Computed values

Task: estimate the LDA result for a neutral Re-on-S antisite (site 3 of 4) in NbW2ReS8 (space group Pmm2) (24-atom cell, from the pure elements) (remark: doubtful: it includes the strain energy of another functional's geometry).
Answer: energy of formation 6.05 eV

Task: estimate the LDA result for the point defect $\mathrm{Cu_{Ni}}$ in CoNiSi$_{6}$Ti (space group Cm, no. 8) (1 of 4 replaced).
Answer: DOS within ~0.4 eV of E$_{F}$ 0.304 states/eV per atom

Q: What does PBE+D3(BJ) give for a 2D sheet of HfSSe (space group P3m1, no. 156) (3-layer-thick film)?
A: The ionization energy is 5.69 eV.

Experiment gives BN (cubic, F-43m) an electron affinity of -0.3 eV.
Task: estimate the PBE0@PBE result for a 2D sheet of boron nitride (BN) (space group Fmm2, no. 42) (3-layer-thick film).
Answer: EA 1.01 eV

Q: What does r2SCAN give for Na2LiN3C3O3 (space group Cm) (remark: doubtful: it includes the strain energy of another functional's geometry)?
A: The mixing energy relative to NaNCO and LiNCO in the R3m structure is 6.655 meV atom⁻¹.

Q: What does PBE give for the (110) facet of gallium antimonide (GaSb) (space group P4/mmm, no. 123) (5.8 Å thin film)?
A: The surface energy σ is 0.23 J m-2.

Q: What does WC give for the Ge$_{4}$SSnTe$_{4}$ (010) surface (space group Cm, no. 8) (8.4 Å thin film)?
A: The ionization energy is 4.82 eV.

Task: estimate the rev-vdW-DF2 result for a sheet of PbSe (space group Cmcm) (4 layers).
Answer: ionization energy 4.63 eV

Task: estimate the PBE0@PBE result for the beta-NaFeO2-type lithium thiogallate (010) surface (3.9 Å thin film).
Answer: EA 2.71 eV

Task: estimate the PBE result for zirconium diboride (ZrB$_{2}$) (space group Cmmm, no. 65).
Answer: DOS within ~0.4 eV of E$_{F}$ 0.099 states/eV per atom, intraband plasma frequency ω$_{p}$ (isotropic average) 4.404 eV and orientation-averaged ρλ product 22.98 10⁻¹⁶ Ω m²

Q: What does PBEsol give for the C$_{2}$SiTa (10$\bar{1}$0) surface (space group P6$_{3}$mc, no. 186) (13.9 Å thin film)?
A: The work function φ is 3.81 eV.

Q: What does PBE give for the point defect $\mathrm{S_{Cl}}$ (next to 1 Mg and 2 Zn) in a sheet of Cl$_{6}$Mg$_{2}$Zn (1 of 18 replaced) (remark: doubtful)?
A: The ionization energy is 7.43 eV.